Simulation summary

Q: What does PET-OMat-S (machine-learned potential) give for Rh8In in I4/mmm?
A: The second-order elastic constant C44 is 121.1 GPa, the Poisson's ratio from the Hill-averaged bulk and shear moduli is 0.298, the aggregate compressional wave velocity VP is 5.422 km/s, the isotropic aggregate VS is 2.906 km/s and the θD from the mean sound velocity is 394.1 K.